| Crystal | Case | Functional | Remark | Result |
|---|---|---|---|---|
| a-InGaZnO₄ obtained at a quenching rate of 270 K ps⁻¹ | In atom (bonded to 6 O; 3.73 Å from the defect) at interstitial H (charge +1; as a hydroxyl; nearest metals Ga at 2.3 Å, Ga at 2.5 Å, In at 3.2 Å, Ga at 3.4 Å and In at 3.5 Å) | r2SCAN | such values missed their lab check, which had only other elements; a learned potential made the glass; includes a lasting rearrangement of the glass | quadrupole coupling C_Q of ¹¹⁵In -174 MHz; field-gradient asymmetry η 0.66 |
| methylated amorphous SiO2 (a model of SiOCH), with 2.8 Si-CH3 and 1.4 OH per nm² | reaction O-H* + Hf(MeCp)2Me2 → O-Hf(MeCp)2Me* + CH4 (Hf(MeCp)2Me2 = dimethylbis(methylcyclopentadienyl)hafnium), 1.45 nm² cell | ωB97M-V//r²SCAN+rVV10 | r2SCAN+rVV10 missed its lab check on barriers; one patch of a glass that a learned potential made; the slab may have a lower form | activation barrier (from the adsorbed state) 0.49 eV; transition-state energy (relative to the separated reactants) -0.40 eV |